Simulation summary

compound; symmetry; theory; site magnetic moment (max.) [Bohr magnetons]; μ_0M [T]; energy by which FM order is favored over the best competing order [meV per magnetic atom]
CuCoF3; Pmn21; r²SCAN+U; 2.62; 0.00; -6